Simulation summary

O_i near the HfO2/GaN(0001) interface, d = 3.5 Å into a-HfO2 from interface 1 (GaN Ga face (0001) / HfO2), 3×Hf + 1×O in the 0 state, 4×Hf in the -2 state
functional: TASK
remark: one site in one model; includes a wider rearrangement of the stack; not converged with the cell's size; the same calculation in HSE06 missed its lab check
effective electron correlation energy, U_eff, of the defect in charge state -1: -0.43 eV

an O vacancy near the interface of HfO2/SiO2 on Si(001) (model 2), 3.7 Å into the amorphous HfO2 from interface 3, the second interface of SiO2 with HfO2, at a site bonded to 3 Hf
functional: hybrid DFT (HSE06)
remark: one site in one model; a lower structure may be missing; this method missed its lab check
effective electron correlation energy, U_eff, of the defect in charge state +1: -0.07 eV